DFT results

| compound | space group | theory | remark | highest zone-center phonon [cm-1] |
|---|---|---|---|---|
| MnTa2O6 | P42/mnm | r2SCAN+U | without LO-TO splitting | 882 |
| La2(N3)NF2 | C2/m, no. 12 | r2SCANh | without LO-TO splitting | 2146 |
| Na12Sr2Ca(CN2)9 | P-3m1, no. 164 | r²SCAN | without LO-TO splitting | 2128 |
| NaCa2GdFe4Ti8O24 | Pmm2, no. 25 | r2SCAN+U | without LO-TO splitting | 784 |
| Ba6Hf5TiO18 | C2/m | r²SCAN | without LO-TO splitting | 803 |
| LiYMgWN4 | Pc, no. 7 | r²SCAN | without LO-TO splitting | 903 |
| Hf2(CN2)F6 | Cmmm | r2SCANh | without LO-TO splitting | 2276 |
| NaSbS2 | R-3m, no. 166 | r²SCAN | without LO-TO splitting | 258 |
| Lu2GeO5 | Pnnm | r2SCANh | without LO-TO splitting | 874 |
| AuSi2AsP2 | Cmc21, no. 36 | HSEsol | without LO-TO splitting | 521 |
| ordered NaBa0.8Sr0.2MgGaSe4 | I-4, no. 82 | r²SCAN | without LO-TO splitting | 323 |
| Rb2AuAs | Cmcm, no. 63 | r2SCAN+rVV10 | without LO-TO splitting | 209 |